Simulation summary

CH3CHNCH3 adsorbed on θ-CuAl2(101) (Al/Cu-terminated) | rev-vdW-DF2 | change in zero-point energy upon adsorption 0.05 eV | sum of net atomic Bader charges over the adsorbate -1.35 e | ΔΦ upon adsorption (1 adsorbate per 1.41 nm²) -0.27 eV | harmonic ν_max of the adsorbate 2988 cm-1
amorphous 1:3:6 indium-gallium-zinc oxide, O atom (neighbours Ga at 1.90 Å (which has 4 O), Zn at 1.97 Å (4 O), Zn at 2.03 Å (3 O), In at 2.17 Å (5 O); 2.61 Å from the defect) at an O vacancy (charge 0; the missing O was bonded to 1 Ga and 3 Zn; nearest metals Ga at 1.6 Å, Zn at 1.7 Å, Zn at 1.8 Å, Zn at 2.7 Å and Zn at 3.0 Å) | DFT (r2SCAN) (remark: such values missed their lab check; a learned potential made the glass) | ¹⁷O quadrupole coupling constant (C_Q) 2.13 MHz | η_Q 0.12
gaseous IrCl(PF3)2, name: chlorobis(trifluorophosphine)iridium | binary-encounter-Bethe (BEB) theory on G0W0 levels//ωB97X-D3(BJ) (remark: not checked against measurements) | total ionization cross section at an incident electron energy of 10 eV 0.109 Å² | total ionization cross section at an incident electron energy of 12 eV 0.851 Å² | total ionization cross section at an incident electron energy of 15 eV 2.66 Å² | total ionization cross section at an incident electron energy of 20 eV 6.04 Å² | total ionization cross section at an incident electron energy of 30 eV 12.4 Å² | total ionization cross section at an incident electron energy of 50 eV 18.4 Å²
α-cristobalite SiO2(101) with 4.9 single silanols per nm², reaction O-Ga(NMe2)2* + H2O → O-Ga(NMe2)(OH)* + HNMe2 (co-reactant's ligand exchange; following O-H* + Ga(NMe2)3 → O-Ga(NMe2)2* + HNMe2; the grafted Ga is bonded to one O and one OH of the surface), 1.63 nm² cell | HSE06-D3(BJ)//r²SCAN+rVV10 with a ωB97M-V cluster correction (remark: r2SCAN+rVV10 missed its lab check on barriers; a barrierless path may exist) | activation energy E_a measured from the adsorbed state 0.30 eV | barrier height measured from the separated reactants -0.56 eV | transition-state energy relative to the adsorbed products 0.89 eV | effective activation barrier E_eff (maximum height of any state above any preceding state, desorption included) 1.24 eV
amorphous TiO2, reaction Ti-O + HBr → Ti-Br + H-O of one molecule with one Ti-O bond, mean over 2 typical bonds | PBE0-D3(BJ) on r²SCAN+rVV10 geometries (remark: the same calculation in r2SCAN+rVV10 missed its lab check on reaction energies; a learned potential made the glass; the search is unsure in glasses with a metal; many such bonds gave no path; at some sites the attacked bond doesn't fully break) | reaction energy relative to the gas-phase molecule and the pristine glass (negative = exothermic) 1.51 eV
bcc Mo(001)/C (6.7 atoms/nm²)/bcc Mo(001) interface, bottom-to-top order, close-packed directions parallel | PBEsol + Landauer transport (remark: the same calculation in r2SCAN missed its lab check on sharp joins of pure metals; an idealized interface) | resistance-area product 0.906 fΩ m² | mean reflection coefficient for electrons 53.6 % | specific Landauer conductance (per unit area) 0.5914 ×10¹⁵ S/m²
hydroxylated monoclinic ZrO2(-111), with 4.5 bridging OH per nm², reaction O-H* + O-ZrBr3* → (O)2ZrBr2* + HBr (later ligand exchange; following O-H* + ZrBr4 → O-ZrBr3* + HBr; the grafted Zr is bonded to two O and one OH of the surface), 1.33 nm² cell | RPBE//r²SCAN+rVV10 (remark: r2SCAN+rVV10 missed its lab check on barriers; may be largely strain; the saddle may be that of another motion) | activation energy from an intermediate 1.35 eV | backward barrier from an intermediate 1.38 eV | ΔE‡_overall, largest rise from any state to a subsequent one, desorption step included 1.40 eV
As dangling bond (backed by two Ga and one Al) with added NH2 near the interface of Al2O3 on As-terminated GaAs(001), within GaAs at 1.0 Å from interface 2, formed by Al2O3 and the lower GaAs(001) surface terminated by arsenic | hybrid DFT (HSE06) (remark: one site in one model; shallow levels aren't counted; a lower structure may be missing; the passivant also bonds to other atoms) | charge state stable throughout the band gap of GaAs 0.00 e
atomic H adsorbed on Al-terminated γ-TiAl(110) precovered with 3.7 CH3CH(CH3)O per nm², 1.37 nm² cell | r²SCAN+rVV10//rev-vdW-DF2 (remark: the same calculation in rev-vdW-DF2 missed its lab check on clean surfaces; the search may have missed a lower arrangement of the layer; the slab's lower magnetic state isn't used) | formation energy with H2(g) as the reference state -0.82 eV | E_ads − E_ads(clean surface), positive if weaker -0.18 eV
gas-phase complex formed between HfCl4 and (CH3)2NNH2 before protolysis releases HCl and leaves Hf(CH3N(CH3)NH)Cl3, singlet state | ωB97X-D3(BJ) | d(Hf–Cl) for the bond broken by the reaction 2.41 Å | MBO(Hf–Cl) for the bond broken during the reaction 0.92 | d(H–N) for the bond broken by the reaction 1.01 Å | MBO(H–N) for the bond broken during the reaction 0.94 | r_Hf–N (bond formed during the reaction) 2.36 Å | MBO(Hf–N) for the bond formed during the reaction 0.70
the reaction Si3H8* → SiH3SiH2* + SiH3* on Si-terminated tetragonal WSi2(112) precovered with 6.4 Br per nm², 1.24 nm² cell | optB88-vdW//rev-vdW-DF2 (remark: the same calculation in rev-vdW-DF2 missed its lab check on clean surfaces' barriers; the surface itself rearranges; the layer has a lower arrangement that the search missed; the layer rearranges into a higher form than its reference, and a lower one may exist; DFT didn't follow the whole path) | activation energy from the adsorbed reactant 1.77 eV
rutile SnO2 [P4_2/mnm, #136], tin-site chromium (Cr_Sn), charge 0, spin 1, approx. D2h | hybrid DFT (HSE06) | total spin population on the Cr atoms 2.05 electrons | total spin population on the O atoms -0.08 electrons | total spin population on the Sn atoms 0.03 electrons
reaction Ir(EtCp)(cod)* → Ir(cod)* + (EtCp)* on Ir(211) precovered with 7.7 CO per nm², 1.82 nm² cell, cod: 1,5-cyclooctadiene | optB88-vdW//rev-vdW-DF2 (remark: the same calculation in rev-vdW-DF2 missed its lab check on clean surfaces' barriers; DFT didn't follow the whole path) | activation energy from the adsorbed reactant 0.99 eV
bare Cu(100) surface, ordered monolayer of the sulfonic acid C10H5F17O3S (R-SO3H → RSO3* + ½ H2, R = 1H,1H,2H,2H-perfluorodecyl) | BEEF-vdW on rev-vdW-DF2 geometries (remark: not checked against measurements; a small difference, which magnifies errors) | energy change per molecule added on taking the packing density from 2.25 to 2.63 per nm² (negative if energy is released) -3.5 eV | energy change per molecule added on taking the packing density from 2.63 to 3.16 per nm² (negative if energy is released) -1.6 eV
the reaction CH3OH* → CH3O* + H* on Ru(10-15) precovered with 1.8 (EtCp) per nm², 1.69 nm² cell | RPBE//rev-vdW-DF2 | activation energy from the adsorbed reactant 0.42 eV | reverse reaction barrier with respect to separately adsorbed products 1.38 eV
the reaction CH3CH(CH3)OH* → CH3CH(CH3)O* + H* on Rh(111) precovered with 1.3 hfac per nm², 1.57 nm² cell, hfac: hexafluoroacetylacetonate | harmonic transition-state theory on r²SCAN+rVV10//rev-vdW-DF2 (remark: the same calculation in rev-vdW-DF2 missed its lab check on clean surfaces' barriers; the barrier may be too high, as the path starts above the reactants' lowest state; the slab's lower magnetic state isn't used; may be too fast, as any rise to the separated fragments isn't counted) | base-10 logarithm of the forward reaction rate constant in s⁻¹ at 200 °C 3.0 | base-10 logarithm of the forward reaction rate constant in s⁻¹ at 300 °C 4.9 | base-10 logarithm of the forward reaction rate constant in s⁻¹ at 400 °C 6.2